barium lead titanium oxide Ba2PbTiO6 [Fm-3m, No. 225]
functional: an optimally tuned hybrid with spin-orbit coupling
computed band gap: 3.3 eV

scandium beryllium aluminum silicide Sc3BeAl3Si2 [P-62m, No. 189]
functional: r²SCAN
computed band gap: 0.0 eV

lithium thorium fluoride Li2ThF6 [P321, No. 150]
functional: PBE0
computed band gap: 10.1 eV

YAgSn intermetallic [P-62m, No. 189]
functional: PBE
computed band gap: 0.0 eV

tantalum rhenium oxide TaReO6 [C2/m, No. 12]
functional: HSE06
computed band gap: 2.9 eV

Li12BaCa4 intermetallic [P-6m2, No. 187]
functional: r²SCAN
computed band gap: 0.0 eV

Li4AgCl5 [P21]
functional: HSE06
computed band gap: 5.3 eV

lithium molybdenum oxide LiMo2O4 [P21/c, No. 14]
functional: r²SCAN
computed band gap: 0.0 eV

Sr3Sb2Te2S4 [R-3m, No. 166]
functional: HSE06
computed band gap: 1.3 eV

barium magnesium oxide BaMgO2 [P4/mmm, No. 123]
functional: r2SCAN+U
computed band gap: 0.8 eV

sodium silver aluminum sulfide NaAgAl2S4 [Pc, No. 7]
functional: HSE06
computed band gap: 3.6 eV

potassium tungsten oxide K2WO4 [P-3m1, No. 164]
functional: HSE06
computed band gap: 6.2 eV

nickel manganese fluoride NiMn2F6 [P2/m, No. 10]
functional: r2SCAN+U
computed band gap: 3.3 eV

cesium bismuth chloride Cs4BiCl [I41/amd, No. 141]
functional: HSE06
computed band gap: 0.6 eV

Li2BaPbF6 [Fm-3m]
functional: HSE06
computed band gap: 6.6 eV

silver rhodium telluride AgRhTe4 [P21/c, No. 14]
functional: HSE06
computed band gap: 0.0 eV

Cs2LiYF6 [Fm-3m]
functional: an optimally tuned hybrid with spin-orbit coupling
computed band gap: 12.2 eV

Ba2CaMoO6 [C2/m]
functional: r2SCAN+U
computed band gap: 2.6 eV

potassium erbium oxide KErO2 [R-3m, No. 166]
functional: HSE06
remark: 4f levels left out
computed band gap: 5.6 eV

Li2BC5 [P2/m, No. 10]
functional: PBE
computed band gap: 0.0 eV

lanthanum yttrium iron antimonide La3Y3FeSb2 [P-62m, No. 189]
functional: r²SCAN
computed band gap: 0.0 eV

Li5BO4 [I41/amd, No. 141]
functional: r2SCAN+rVV10
computed band gap: 5.2 eV

LiZnSbO4 [Imma]
functional: TASK
computed band gap: 3.0 eV

lead fluoride PbF4 [P-1, No. 2]
functional: PBE
computed band gap: 2.6 eV

lithium europium fluoride LiEuF3 [Pnma, No. 62]
functional: r²SCAN
computed band gap: 1.6 eV

Ba2Gd2O5 [R-3m]
functional: r²SCAN
computed band gap: 3.0 eV

Rb2BaHfSi2O8 [P-3m1, No. 164]
functional: HSE06
computed band gap: 5.9 eV

double perovskite Ba2CdWO6 [Fm-3m, No. 225]
functional: r2SCANh
computed band gap: 4.4 eV

cesium copper zinc selenide CsCuZn2Se3 [Ama2, No. 40]
functional: HSE06
computed band gap: 1.2 eV

magnesium phosphide MgP4 [P41212, No. 92]
functional: DD-r2SCANH
computed band gap: 2.2 eV

GdNiZnGa2Al [Cmcm, No. 63]
functional: r2SCAN+rVV10
computed band gap: 0.0 eV

calcium zirconium oxide Ca2ZrO4 [Cmc21, No. 36]
functional: r²SCAN
computed band gap: 3.5 eV